Simulation summary

Experiment gives La2PdO4 (I4/mmm) a density of 7.177 g/cm³ (powder, X-ray). GGA-PBE predicts that Nd2CuO4-type La2PdO4 (non-spin-polarized) has a density of 7.03 g/cm³, a cohesive energy of 6.08 eV/atom and a states at Fermi level of 0.50 per eV per atom.